Computed values

A Mo atom occupying a Zr lattice site (Mo_Zr) in baddeleyite (ZrO2) (charge 0, spin 1, about C1 symmetry, nucleus: Zr with 7 O at 2.05 to 2.28 Å, 3.43 Å from the atom with the most spin) was studied in HSE06 hybrid DFT (remark: hardly checked against measurements for such a metal; the isotropic part is numerically unsure by about 3 MHz; the isotropic part lacks core polarization), where its smallest-magnitude principal value of the ⁹¹Zr hyperfine tensor equals -4.11 MHz, its intermediate-magnitude principal value of the ⁹¹Zr hyperfine tensor equals -4.65 MHz and its zirconium-91 principal hyperfine coupling (largest in magnitude) equals -5.67 MHz.